crystal & symmetry & system & method & remark & result \\
\hline
Ga$_{3}$Al$_{9}$O$_{16}$N$_{2}$ & P1, triclinic & closely spaced dopants & GGA-PBEsol & - & net spin moment of the cell 2 μB; largest spin moment on one atom 0.634 μB; interaction energy of the pair (negative for attraction) 0.345 eV \\
Mg$_{4}$STe$_{3}$ & P3m1, trigonal & As at the Te position (As$_{Te}$) (site 3 of 3), 1 out of 12 & GGA-PBEsol & doubtful: the moment doesn't fit the electron count, so bands are partly filled on this k-mesh & net spin moment of the cell 0.780 μB; largest spin moment on one atom 0.186 μB \\
alpha-MgSO$_{4}$ & - & neutral Mg-on-S antisite defect (Mg$_{S}$), supercell size: 36 atoms & GGA-PBEsol & doubtful: the run may have ended in a false, metastable or unconverged electronic or spin state & net spin moment of the cell 4.003 μB \\
WMoSe$_{4}$ & P-6m2, hexagonal & neutral Mo-on-Se antisite defect (Mo$_{Se}$) (next to 3 W), supercell size: 24 atoms & vdW-DF-cx & - & net spin moment of the cell 2 μB; largest spin moment on one atom 1.556 μB \\
GeSiO4 & I-4 & Al substituting for Si, under +2.25% of biaxial strain in the (001) plane, 1 in 4 & GGA-PBE & - & net spin moment of the cell 1 μB; largest spin moment on one atom 0.174 μB \\
Tl$_{3}$NbS$_{2}$Se$_{2}$ & Fmm2, orthorhombic & neutral S-on-Tl antisite defect (S$_{Tl}$) (6-fold site), supercell size: 32 atoms & GGA-PBEsol & - & net spin moment of the cell 0.925 μB; largest spin moment on one atom 0.289 μB \\
In$_{4}$Ga$_{3}$AlN$_{8}$ & P3m1, trigonal & neutral vacant In site (Vac$_{In}$) (site 2 of 4), supercell size: 48 atoms & r2SCAN meta-GGA & - & net spin moment of the cell 3 μB; largest spin moment on one atom 0.619 μB \\
Na$_{3}$Cl$_{2}$I & P-3m1, trigonal & neutral H in an interstitial position (H$_{i}$), +2.4% biaxial epitaxial strain on (0001) (ordered-phase indexing), 24-atom simulation cell & GGA-PBE & - & net spin moment of the cell 1 μB \\
InGa3AlP5 & R3m & neutral Ga vacancy (site 1 of 3), 40-atom cell & rev-vdW-DF2 & doubtful: the moment doesn't fit the electron count, so bands are partly filled on this k-mesh & net spin moment of the cell 1.124 μB; largest spin moment on one atom 0.250 μB \\
NaCuO$_{2}$ & Cmcm, orthorhombic & neutral Na self-interstitial (Na$_{i}$), supercell size: 32 atoms & PBE+D4 & doubtful & net spin moment of the cell 0.000 μB; largest spin moment on one atom 0.029 μB \\
Cd$_{2}$ZnS$_{3}$ & P3m1, trigonal & P at the S position (P$_{S}$) (site 6 of 6), doped with 16.7% phosphorus & GGA-PBE & doubtful & net spin moment of the cell 0.176 μB; largest spin moment on one atom 0.057 μB \\
Mg4CdCuO6 & P2/m & N substituting for O (site 1 of 4), 16.7% N & DFT-LDA & doubtful: the moment doesn't fit the electron count, so bands are partly filled on this k-mesh & net spin moment of the cell 0.875 μB; largest spin moment on one atom 0.325 μB \\